B3PW91 predicts that a neutral vacant zinc site (next to 4 Se) in ordered Cd0.6Zn0.4Se0.8Te0.2 in R3m (periodic cell with 40 atoms) (remark: doubtful: the moment doesn't fit the electron count, so bands are partly filled on this k-mesh) has a calculated largest spacing between adjacent energy levels near the Fermi level of 0.881 eV, a calculated gap between the highest occupied and lowest unoccupied levels of 0.000 eV, a cell spin magnetic moment of 1 μB and a max. atomic spin moment ms of 0.203 μB. r²SCAN+rVV10 gives a neutral W-on-Te antisite (next to 2 Mo and 1 W) in WMo3Se6Te2 in Pm (24-atom cell) a calculated largest spacing between adjacent energy levels near the Fermi level of 0.423 eV and a calculated gap between the highest occupied and lowest unoccupied levels of 0.000 eV. PET-MAD-S 1.6 (machine-learned potential) predicts that the (001) surface plane of rock-salt AgF (9.8 Å thick) has a specific surface energy of 0.35 J/m2. GGA-PBEsol predicts that a neutral Ca-on-Pt antisite (13-fold site) in Ba2CaPt7B2 in C2/m (36-atom cell) has a near-Fermi-level density of states (DOS, window half-width ≈ 0.4 eV) of 0.300 states/eV per atom. HSE predicts that a slab model of the (110) surface of ZnAl3 intermetallic (≈8-Å-thick layer, film plane {100} in the underlying cubic frame, outermost Al exchanged for Ga) has a near-Fermi-level density of states (DOS, window half-width ≈ 0.2 eV) of 0.385 states/eV per atom. r²SCAN predicts that the palladium telluride Pd3Te4 in Fd-3m has a formation energy per atom of -0.34 eV/atom. PET-MAD-S 1.6 (machine-learned potential) predicts that SrCu2Sn intermetallic in R-3m has a bulk modulus K of 57 GPa. vdW-DF-C09 predicts that the (110) surface plane of α-LiBi (11.8 Å thick) has a near-Fermi-level density of states (DOS, window half-width ≈ 0.2 eV) of 0.361 states/eV per atom. DFT-LDA gives the (100) surface plane of lanthanum ruthenium nickel arsenide LaRuNiAs2 in P4/nmm (8.5 Å thick) a near-Fermi-level density of states (DOS, window half-width ≈ 0.2 eV) of 0.801 states/eV per atom. GGA-PBEsol gives ordered Mg0.5Zn0.5Si0.5Ge0.5P2 in I-4 an atomic volume of 20.3 Å^3/atom. HSE gives the (010) surface plane of PdZn5 intermetallic in Cmmm (17.3 Å thick) a WF of 4.40 eV. HSE gives a neutral vacant aluminum site (next to 4 Cu and 4 Rh) in Rh3CuAl4 intermetallic in Pmmm (periodic cell with 32 atoms) a near-Fermi-level density of states (DOS, window half-width ≈ 0.4 eV) of 0.309 states/eV per atom. r²SCAN+D3(BJ)-ATM+SOC gives the (10-10) surface plane of lanthanum rhodium aluminum germanide La3RhAl3Ge2 in P-62m (12.5 Å thick) (remark: doubtful: it includes the strain energy of another functional's geometry) a specific surface energy of 1.14 J/m2. r²SCAN predicts that WCr2 intermetallic in P63/mmc has a formation energy per atom of 0.28 eV/atom. WC predicts that the niobium molybdenum oxide NbMoO5 in P4/nmm has an atomic volume of 13.9 Å^3/atom. GGA-PBEsol gives carbon incorporated on the sulfur sublattice (4-fold site) in vanadium sulfide V3S4 in P63/m (1-in-16 replacement) a near-Fermi-level density of states (DOS, window half-width ≈ 0.4 eV) of 0.599 states/eV per atom. SOGGA predicts that a neutral vacant niobium site (site 1 of 5) in TaNb14Rh intermetallic in P4/mmm (32-atom cell, chemical potentials of the pure elements) (remark: doubtful: it includes the strain energy of another functional's geometry) has a ΔEf of 3.88 eV. PBEsol+DMFT gives cesium incorporated on the potassium sublattice in potassium sodium manganese chloride K2NaMnCl6 in I4/m (1-in-6 replacement) a maximum dynamically screened moment of a d shell in the paramagnetic state of 4.056 μB and a max. instantaneous d moment of 4.141 μB. HSE predicts that platinum incorporated on the iridium sublattice in rubidium iridium oxide Rb3IrO4 in I4/mmm (1-in-4 replacement) (remark: doubtful: it includes the strain energy of another functional's geometry) has a substitution energy E_sub of 1.16 eV. r²SCAN+rVV10 gives a neutral vacant fluorine site (7-fold site) in Pb7F12Cl2 in P-6 (periodic cell with 42 atoms) a cell spin magnetic moment of 1 μB and a max. atomic spin moment ms of 0.107 μB. GGA-PBEsol gives the (11-20) surface plane of yttrium nickel aluminum germanide YNiAl4Ge2 in R-3m (4.1 Å thick) a WF of 4.06 eV. r²SCAN+rVV10 predicts that the (100) surface plane of Y5CS5 in C2/m (5.7 Å thick) has a near-Fermi-level density of states (DOS, window half-width ≈ 0.2 eV) of 0.294 states/eV per atom. SevenNet-0 (machine-learned potential) predicts that the (100) surface plane of Sr2Cu2ZnO2S2 in I4/mmm (4.0 Å thick) has a specific surface energy of 0.61 J/m2. GGA-PBEsol predicts that iron incorporated on the hafnium sublattice (15-fold site) in hafnium silicide Hf5Si3 in P63/mcm (1-in-20 replacement) has a substitution energy E_sub of 2.31 eV.